Computed values

Task: estimate the PBEsol result for Co1 Ge3 Mn3 Ru1 (P6$_3$22).
Answer: density ρ 8.477 g cm⁻³, mean distance to the closest neighbouring atom 2.434 Å, a 6.983 Å, c lattice constant 5.035 Å and Ru-site bond length averaged over the 8 nearest neighbours 2.491 Å

Q: What does r²SCAN+D3(BJ) give for WTa3Se8 (P-6m2)?
A: The density ρ is 8.621 g cm⁻³, the mean distance to the closest neighbouring atom is 2.577 Å, the a is 3.412 Å, the c lattice constant is 25.95 Å and the Ta-site bond length averaged over the 6 nearest neighbours is 2.585 Å.
When W0.25Ta0.75Se2 (alloy, CdCl2 type, R-3m) is measured, the density is 8.79 g/cm³ (powder, X-ray density).

Q: What does r²SCAN give for Ge2 Hf1 O8 Zr1 (Cm)?
A: The density ρ is 5.840 g cm⁻³, the mean distance to the closest neighbouring atom is 1.839 Å, the a is 12.04 Å, the lattice constant b is 3.856 Å, the c lattice constant is 7.153 Å and the β (conventional cell) is 111.6 °.

Task: estimate the r²SCAN result for Cu4 Sc1 Y1 Zr6 (Pmm2).
Answer: density ρ 6.520 g cm⁻³ and mean distance to the closest neighbouring atom 2.839 Å

Q: What does HSE06+D3 give for C8H9FN2O3 (P-1)?
A: The density ρ is 1.612 g cm⁻³, the mean distance to the closest neighbouring atom is 1.128 Å, the a is 7.310 Å, the lattice constant b is 7.829 Å, the c lattice constant is 8.177 Å and the d$_{avg}$ (F site to first-shell neighbours) is 1.342 Å.

Q: What does r²SCAN+D3(BJ) give for stannic fluoride (C2/c)?
A: The density ρ is 5.634 g cm⁻³, the mean distance to the closest neighbouring atom is 2.080 Å, the a is 9.829 Å, the lattice constant b is 4.881 Å, the c lattice constant is 4.874 Å and the β (conventional cell) is 101.0 °.
Experiment gives SnF4 (I4/mmm) a density of 4.78 g/cm³ (292 K).

Q: What does r²SCAN give for Cd1 Ge1 P1 Sb1 (Pc) (P1 chemical order, 50% hetero-pairs)?
A: The density ρ is 5.214 g cm⁻³, the mean distance to the closest neighbouring atom is 2.485 Å, the a is 7.238 Å, the lattice constant b is 8.603 Å, the c lattice constant is 7.207 Å and the β (conventional cell) is 106.5 °.

Q: What does r²SCAN give for Rh4 Sn1 Zn3 (I4/mmm)?
A: The density ρ is 10.71 g cm⁻³, the mean distance to the closest neighbouring atom is 2.604 Å, the a is 4.312 Å, the c lattice constant is 12.12 Å and the Sn-site bond length averaged over the 8 nearest neighbours is 2.655 Å.

Q: What does PBEsol give for Au1 Lu1 Pd4 (F-43m)?
A: The density ρ is 13.27 g cm⁻³, the mean distance to the closest neighbouring atom is 2.748 Å, the a is 7.364 Å and the Lu-site bond length averaged over the 16 nearest neighbours is 3.087 Å.

Task: estimate the PBEsol result for Cd1 Ni3 (Pmm2) (remark: doubtful).
Answer: density ρ 9.569 g cm⁻³

Task: estimate the r²SCAN result for CuO (P63mc).
Answer: density ρ 5.917 g cm⁻³, mean distance to the closest neighbouring atom 1.923 Å, a 3.130 Å, c lattice constant 10.52 Å and Cu-site bond length averaged over the 4 nearest neighbours 1.936 Å
Experiment gives CuO (C2/c) a density of 6.45 g/cm³ (298 K).

Task: estimate the PBEsol result for Ba1 F6 Re1 (R-3).
Answer: density ρ 3.930 g cm⁻³, mean distance to the closest neighbouring atom 2.031 Å, a 6.394 Å, c lattice constant 15.66 Å and Ba-site bond length averaged over the 6 nearest neighbours 2.567 Å

Q: What does r²SCAN give for Ag1 Au1 Lu1 (I4mm)?
A: The density ρ is 13.36 g cm⁻³, the mean distance to the closest neighbouring atom is 2.943 Å, the a is 3.645 Å, the c lattice constant is 8.977 Å and the Lu-site bond length averaged over the 10 nearest neighbours is 2.982 Å.

Q: What does r²SCAN give for Li1 Lu1 Ni1 Sn1 (F-43m)?
A: The density ρ is 9.020 g cm⁻³, the mean distance to the closest neighbouring atom is 2.780 Å, the a is 6.420 Å and the Sn-site bond length averaged over the 8 nearest neighbours is 2.780 Å.

Task: estimate the r²SCAN result for CoAuAl (F-43m) (remark: not the ground state).
Answer: density ρ 9.050 g cm⁻³, mean distance to the closest neighbouring atom 2.564 Å, a 5.921 Å and Au-site bond length averaged over the 8 nearest neighbours 2.564 Å

Task: estimate the PBEsol result for Cd1 Co1 Ni2 (P4/mmm).
Answer: density ρ 9.605 g cm⁻³, mean distance to the closest neighbouring atom 2.478 Å, a 2.685 Å, c lattice constant 6.923 Å and Cd-site bond length averaged over the 12 nearest neighbours 2.723 Å

Q: What does r²SCAN give for Sr2PtIn3Ga4 (P-4m2)?
A: The density ρ is 7.066 g cm⁻³, the mean distance to the closest neighbouring atom is 2.851 Å, the a is 4.570 Å, the c lattice constant is 11.18 Å and the d$_{avg}$ (In site to first-shell neighbours) is 2.719 Å.

Task: estimate the PBEsol result for Al3 Co1 Ni2 (P4/mmm).
Answer: density ρ 6.150 g cm⁻³, mean distance to the closest neighbouring atom 2.465 Å, a 2.826 Å, c lattice constant 8.697 Å and Ni-site bond length averaged over the 14 nearest neighbours 2.638 Å

Task: estimate the PBEsol result for B1 C3 Fe2 (Fmm2).
Answer: density ρ 5.841 g cm⁻³, mean distance to the closest neighbouring atom 1.693 Å, a 5.254 Å, lattice constant b 8.835 Å, c lattice constant 7.767 Å and Fe-site bond length averaged over the 4 nearest neighbours 2.100 Å

Q: What does HSE06 give for Ag2 S1 Se3 Si1 Zn1 (P1)?
A: The density ρ is 5.111 g cm⁻³ and the mean distance to the closest neighbouring atom is 2.330 Å.

Task: estimate the PBEsol result for sodium bismuth disulfide (P4/mmm).
Answer: density ρ 5.494 g cm⁻³, mean distance to the closest neighbouring atom 2.748 Å, a 4.035 Å, c lattice constant 5.496 Å and minimum distance from Bi to any other atom 2.748 Å

Task: estimate the PBEsol result for As1 Ba1 Na1 (P-62m).
Answer: density ρ 4.404 g cm⁻³, mean distance to the closest neighbouring atom 3.166 Å, a 8.044 Å, c lattice constant 4.749 Å and Na-site bond length averaged over the 12 nearest neighbours 3.449 Å

Q: What does r²SCAN give for Hf2 Nb1 O8 Zr1 (P-42m)?
A: The density ρ is 8.453 g cm⁻³, the mean distance to the closest neighbouring atom is 2.034 Å, the a is 5.054 Å, the c lattice constant is 5.145 Å and the Nb-site bond length averaged over the 4 nearest neighbours is 1.983 Å.

Q: What does PBEsol give for Eu2HgSeTe2 (I4/mmm)?
A: The density ρ is 7.678 g cm⁻³, the mean distance to the closest neighbouring atom is 3.010 Å, the a is 4.371 Å, the c lattice constant is 18.98 Å and the Eu-site bond length averaged over the 6 nearest neighbours is 3.108 Å.